Computed values

1. NaLiCuF4 (Imma): r2SCAN shifted to the HSE06 gap n (E ∥ a, λ = 589 nm) 1.40, refractive index along the b axis at 589 nm 1.44, nc(589 nm) 1.45
2. barium cobalt orthosilicate (P6_3, No. 173): r2SCAN+U shifted to the HSE06 gap index of refraction at 589 nm for light polarized perpendicular to the c-axis 1.77, nc(589 nm) 1.75
3. BiMgF6 (P-31c, No. 163): r2SCAN shifted to the HSE06 gap index of refraction at 589 nm for light polarized perpendicular to the c-axis 1.36, nc(589 nm) 0.91
4. Ba5Y8Zn4O21 (I4/m): r2SCAN shifted to the HSE06 gap index of refraction at 589 nm for light polarized perpendicular to the c-axis 2.01, nc(589 nm) 2.00
5. Sr2Am(PO4)2 (R-3m): r2SCAN shifted to the HSE06 gap index of refraction at 589 nm for light polarized perpendicular to the c-axis 1.85, nc(589 nm) 1.83
6. YO2 (P-1, No. 2): r2SCAN shifted to the HSE06 gap refractive index n for 589 nm light polarised at 33° to the c axis 1.94, refractive index n at 13° from [010] (λ = 589 nm) 1.98, refractive index at 589 nm in a direction 17° from the a axis 2.15
7. Li3MnO4 (Pmn21): r2SCAN+U shifted to the HSE06 gap n (E ∥ a, λ = 589 nm) 1.96, refractive index along the b axis at 589 nm 1.98, nc(589 nm) 1.96
8. MgInVO4 (P4_1, No. 76): r2SCAN+U shifted to the HSE06 gap index of refraction at 589 nm for light polarized perpendicular to the c-axis 1.96, nc(589 nm) 2.03
9. Tb7RhBr12 (R-3): r2SCAN+rVV10 shifted to the HSE06 gap index of refraction at 589 nm for light polarized perpendicular to the c-axis 1.95, nc(589 nm) 2.30
10. YZnB5O10 (P2_1/c, No. 14): r2SCAN shifted to the HSE06 gap refractive index at 589 nm in a direction 11° from the a axis 1.73, refractive index along the b axis at 589 nm 1.75, refractive index n for 589 nm light polarised at 51° to the c axis 1.76
11. SrNiF4 (I4/mcm, No. 140): r2SCAN+U shifted to the HSE06 gap index of refraction at 589 nm for light polarized perpendicular to the c-axis 1.51, nc(589 nm) 1.52
12. AlTaO4 (Cmmm): r2SCAN shifted to the HSE06 gap n (E ∥ a, λ = 589 nm) 2.13, refractive index along the b axis at 589 nm 1.97, nc(589 nm) 2.14
13. PaS3 (P2_1/m, No. 11): r2SCAN+rVV10 shifted to the HSE06 gap refractive index at 589 nm in a direction 24° from the a axis 3.42, refractive index along the b axis at 589 nm 3.87, refractive index n for 589 nm light polarised at 38° to the c axis 5.25
14. Na3CoSc3O8 (R-3m, No. 166): r2SCAN+U shifted to the HSE06 gap index of refraction at 589 nm for light polarized perpendicular to the c-axis 2.15, nc(589 nm) 1.91
15. LuCrO4Cl (C2/m, No. 12): r2SCAN shifted to the HSE06 gap refractive index along the b axis at 589 nm 2.15, refractive index n for 589 nm light polarised at 15° to the c axis 2.29, refractive index at 589 nm in a direction 31° from the a axis 2.36
16. CrZrF6 (I4/mmm, No. 139): r2SCAN+U shifted to the HSE06 gap index of refraction at 589 nm for light polarized perpendicular to the c-axis 1.44, nc(589 nm) 1.45
17. K3Na3NiF8 (R-3m, No. 166): r2SCAN+U shifted to the HSE06 gap index of refraction at 589 nm for light polarized perpendicular to the c-axis 1.39, nc(589 nm) 1.40
18. K3FeAs2 (Ibam, No. 72): r2SCAN+rVV10 shifted to the HSE06 gap n (E ∥ a, λ = 589 nm) 3.34, refractive index along the b axis at 589 nm 2.99, nc(589 nm) 2.88
19. Rb2AsP2 (Fmmm, No. 69): r2SCAN+rVV10 shifted to the HSE06 gap n (E ∥ a, λ = 589 nm) 2.51, refractive index along the b axis at 589 nm 1.98, nc(589 nm) 5.27
20. SrMg2Bi2 (P-3m1): r2SCAN shifted to the HSE06 gap with spin–orbit coupling index of refraction at 589 nm for light polarized perpendicular to the c-axis 4.16, nc(589 nm) 3.98
21. K2BaBiH (P4/mmm, No. 123): r2SCAN shifted to the HSE06 gap with spin–orbit coupling index of refraction at 589 nm for light polarized perpendicular to the c-axis 3.29, nc(589 nm) 3.00
22. Mn7V5O16 (P21/c): r2SCAN+U shifted to the HSE06 gap refractive index along the b axis at 589 nm 2.40, refractive index at 589 nm in a direction 20° from the a axis 2.69, refractive index n for 589 nm light polarised at 53° to the c axis 2.68
23. Rb2HoGaI6 (R-3): r2SCAN+rVV10 shifted to the HSE06 gap index of refraction at 589 nm for light polarized perpendicular to the c-axis 2.17, nc(589 nm) 2.12
24. C2H6FeO6 (P2_1/c, No. 14): r2SCAN+U+rVV10 shifted to the HSE06 gap refractive index n for 589 nm light polarised at 39° to the c axis 1.57, refractive index along the b axis at 589 nm 1.57, refractive index at 589 nm in a direction 32° from the a axis 1.66
25. C36H26S4 (P-1, No. 2): r2SCAN+rVV10 shifted to the HSE06 gap refractive index at 589 nm in a direction 32° from the a axis 1.57, refractive index n for 589 nm light polarised at 39° to the c axis 1.75, refractive index n at 45° from [010] (λ = 589 nm) 5.99
26. ordered Rb0.5Li0.5OsO4 (C2/m, No. 12): r2SCAN shifted to the HSE06 gap refractive index at 589 nm in a direction 28° from the a axis 1.91, refractive index n at 42° from [010] (λ = 589 nm) 2.03, refractive index n at 48° from [010] (λ = 589 nm) 2.08
27. Na2LiAlP2 (Cmce, No. 64): r2SCAN shifted to the HSE06 gap n (E ∥ a, λ = 589 nm) 2.81, refractive index along the b axis at 589 nm 2.71, nc(589 nm) 2.76
28. PrYNBr3 (C2/m, No. 12): r2SCAN+rVV10 shifted to the HSE06 gap refractive index at 589 nm in a direction 20° from the a axis 2.09, refractive index along the b axis at 589 nm 2.15, refractive index n for 589 nm light polarised at 50° to the c axis 2.17
29. RuGe4P4 (P1, No. 1): r2SCAN shifted to the HSE06 gap refractive index n for 589 nm light polarised at 25° to the c axis 4.19, refractive index n at 48° from [010] (λ = 589 nm) 4.37, refractive index n at 42° from [010] (λ = 589 nm) 4.50
30. C7H7NO2 (P21): r2SCAN+rVV10 shifted to the HSE06 gap refractive index at 589 nm in a direction 29° from the a axis 1.50, refractive index n for 589 nm light polarised at 26° to the c axis 1.92, refractive index along the b axis at 589 nm 1.92
31. VP4O12 (C2/c, No. 15): r2SCAN+U shifted to the HSE06 gap refractive index n for 589 nm light polarised at 37° to the c axis 1.74, refractive index along the b axis at 589 nm 1.75, refractive index at 589 nm in a direction 10° from the a axis 2.01
32. Ca2PbCl6 (P-31m, No. 162): r2SCAN shifted to the HSE06 gap with spin–orbit coupling index of refraction at 589 nm for light polarized perpendicular to the c-axis 1.87, nc(589 nm) 1.84